transition-state theory on HSE06-D3(BJ)//r2SCAN+rVV10 with a CCSD(T) cluster correction run on noncrystalline SiO2 surface with 4.1 OH per 100 Å², etch step (*O)3SiF + CF4(g) → (*O)2SiF2 + *OCF3 (CF4 breaking the Si-O back bond), at the Si that starts bonded to F at 1.56, O at 1.61, O at 1.62 and O at 1.63 Å, whose 1.63 Å bond breaks, 1.45 nm² cell (remark: r2SCAN+rVV10 missed its lab check on barriers; one patch of a glass that a learned potential made; one site of one small amorphous model; the surface is metastable, as it has a lower form) finished: log10 of the rate of crossing the barrier in s⁻¹ (from the gas at 1 Torr, per free site, 25 °C) = -46.2, log10 of the rate of crossing the barrier in s⁻¹ (from the gas at 1 Torr, per free site, 250 °C) = -25.4, log10 of the rate of crossing the barrier in s⁻¹ (from the gas at 1 Torr, per free site, 600 °C) = -14.1, log10 of the rate constant of crossing the barrier in s⁻¹ (from the adsorbed state, 25 °C) = -44.1, log10 of the rate constant of crossing the barrier in s⁻¹ (from the adsorbed state, 250 °C) = -20.1, log10 of the rate constant of crossing the barrier in s⁻¹ (from the adsorbed state, 600 °C) = -7.3
transition-state theory on HSE06-D3(BJ)//r2SCAN+rVV10 with a CCSD(T) cluster correction run on Si(100)-(2×1), with one H on each dimer atom, etch step (*Si)2(*SiH)SiH + HCl(g) → (*Si)2SiHCl + *SiH2 (HCl breaking the Si-Si dimer bond; biaxially strained by -2%), 1.14 nm² cell (remark: r2SCAN+rVV10 missed its lab check on barriers) finished: log10 of the rate of crossing the barrier in s⁻¹ (from the gas at 1 Torr, per free site, 25 °C) = -21.7, log10 of the rate of crossing the barrier in s⁻¹ (from the gas at 1 Torr, per free site, 250 °C) = -11.0, log10 of the rate of crossing the barrier in s⁻¹ (from the gas at 1 Torr, per free site, 600 °C) = -5.2, log10 of the rate constant of crossing the barrier in s⁻¹ (from the adsorbed state, 25 °C) = -15.1
transition-state theory on ωB97M-V//r2SCAN+rVV10 run on H-covered 4H-SiC(11-20), reaction CH3(g) + H* → CH4(g) (abstraction by a radical) at a surface Si atom, 1.07 nm² cell (remark: r2SCAN+rVV10 missed its lab check on barriers) finished: log10 of the rate of crossing the barrier in s⁻¹ (from the gas at 1 Torr, per free site, 1100 °C) = 3.3, log10 of the rate of crossing the barrier in s⁻¹ (from the gas at 1 Torr, per free site, 1350 °C) = 3.6, log10 of the rate of crossing the barrier in s⁻¹ (from the gas at 1 Torr, per free site, 1600 °C) = 3.8
transition-state theory on rev-vdW-DF2//r2SCAN+rVV10 run on adsorbate-free Si(001)-(2×1) surface whose three outermost layers are germanium, reaction Si2H6(g) → Si2H5* + H* (dissociative adsorption) at the two atoms of one dimer (bare Ge and bare Ge), 2.36 nm² cell (remark: r2SCAN+rVV10 missed its lab check on barriers) finished: log10 of the rate of crossing the barrier in s⁻¹ (from the gas at 1 Torr, per free site, 400 °C) = 0.1, log10 of the rate of crossing the barrier in s⁻¹ (from the gas at 1 Torr, per free site, 600 °C) = 0.5, log10 of the rate of crossing the barrier in s⁻¹ (from the gas at 1 Torr, per free site, 800 °C) = 0.8, log10 of the rate of crossing the barrier in s⁻¹ (from the gas at 1 Torr, per free site, 1000 °C) = 1.0, log10 of the rate constant of crossing the barrier in s⁻¹ (from the adsorbed state, 400 °C) = 7.5, log10 of the rate constant of crossing the barrier in s⁻¹ (from the adsorbed state, 600 °C) = 8.5
transition-state theory on RPBE//r2SCAN+rVV10 run on β-Si3N4(10-10) surface with 4.5 NH2 groups and 4.5 NH groups per nm², etch step (*N)3Si(NH2) + H2O(g) → (*N)3Si(OH) + NH3(g) (H2O replacing NH2), 1.32 nm² cell (remark: r2SCAN+rVV10 missed its lab check on barriers) finished: log10 of the rate of crossing the barrier in s⁻¹ (from the gas at 1 Torr, per free site, 25 °C) = -20.2, log10 of the rate of crossing the barrier in s⁻¹ (from the gas at 1 Torr, per free site, 250 °C) = -10.8, log10 of the rate of crossing the barrier in s⁻¹ (from the gas at 1 Torr, per free site, 600 °C) = -5.7, log10 of the rate constant of crossing the barrier in s⁻¹ (from the adsorbed state, 25 °C) = -12.3
transition-state theory on RPBE//r2SCAN+rVV10 run on H-terminated Ge(110) except at the reaction site, reaction SiH4(g) → SiH3* + H* (dissociative adsorption) at two bonded surface atoms (bare Ge and bare Ge), 1.36 nm² cell (remark: r2SCAN+rVV10 missed its lab check on barriers) finished: log10 of the rate of crossing the barrier in s⁻¹ (from the gas at 1 Torr, per free site, 300 °C) = -6.7, log10 of the rate of crossing the barrier in s⁻¹ (from the gas at 1 Torr, per free site, 400 °C) = -5.3, log10 of the rate of crossing the barrier in s⁻¹ (from the gas at 1 Torr, per free site, 500 °C) = -4.2